Calculated properties

| compound | symmetry | case | functional | remark | result |
|---|---|---|---|---|---|
| Pd4CuGaAs | P4/mmm | - | SevenNet-0 (machine-learned potential) | - | minimum optical phonon frequency ω_min at the Γ point (imaginary modes negative) 65.54 cm^-1 |
| hexagonal AsBeLi | P6_3/mmc | - | PET-OMat-S (machine-learned potential) | - | minimum optical phonon frequency ω_min at the Γ point (imaginary modes negative) -135.7 cm^-1 |
| tetragonal CuZn2Zr3 | P4mm | - | DFT (PBEsol) | - | minimum optical phonon frequency ω_min at the Γ point (imaginary modes negative) 82.61 cm^-1; ab-plane electron-phonon resistivity at 300 K 51.84 micro-ohm cm; phonon resistivity ρ_ph parallel to c at T = 300 K 61.17 micro-ohm cm; electron-phonon coupling strength λ 0.621; electronic mean free path ℓ at 300 K 3.581 nm |
| tetragonal Nb2RhV | P4/mmm | (001)-plane biaxial strain: +4.5% | r2SCAN meta-GGA | - | minimum optical phonon frequency ω_min at the Γ point (imaginary modes negative) 104.3 cm^-1 |
| tetragonal CuInTiZr | P4mm | - | DFT (PBEsol) | - | minimum optical phonon frequency ω_min at the Γ point (imaginary modes negative) 109.2 cm^-1; ab-plane electron-phonon resistivity at 300 K 42.78 micro-ohm cm; phonon resistivity ρ_ph parallel to c at T = 300 K 62.44 micro-ohm cm; electron-phonon coupling strength λ 0.495; electronic mean free path ℓ at 300 K 3.483 nm |
| PtMn | R-3m | - | DFT (PBEsol) | not the ground state; doubtful | minimum optical phonon frequency ω_min at the Γ point (imaginary modes negative) 58.27 cm^-1 |
| rhombohedral ordered In0.2Ga0.8P0.2As0.8 | R3m | (0001)-plane biaxial strain: -0.75% | HSE06 hybrid DFT | - | minimum optical phonon frequency ω_min at the Γ point (imaginary modes negative) 40.90 cm^-1 |
| CdI2-type hafnium disulfide | - | at a pressure of 1 GPa | optB88-vdW | - | minimum optical phonon frequency ω_min at the Γ point (imaginary modes negative) 139.4 cm^-1 |
| rhombohedral ordered Cd0.5Hg0.5S | R3m | at a pressure of 1.5 GPa | HISS | - | minimum optical phonon frequency ω_min at the Γ point (imaginary modes negative) 24.60 cm^-1 |
| tetragonal AgCuS4Tl2 | I-42m | - | SG4 | - | minimum optical phonon frequency ω_min at the Γ point (imaginary modes negative) 39.50 cm^-1 |
| tetragonal strontium orthogermanate | I4/mmm | (001)-plane biaxial strain: +1% | r2SCAN meta-GGA | - | minimum optical phonon frequency ω_min at the Γ point (imaginary modes negative) 127.3 cm^-1; mean clamped-ion dielectric constant 3.748; directionally averaged long-wavelength refractive index 1.936; birefringence Δn (n_e − n_o) -0.009 |
| orthorhombic ordered Ga0.5Al0.5BP2 | Amm2 | - | MACE-MPA-0+D3(BJ) (machine-learned potential) | - | minimum optical phonon frequency ω_min at the Γ point (imaginary modes negative) 91.76 cm^-1 |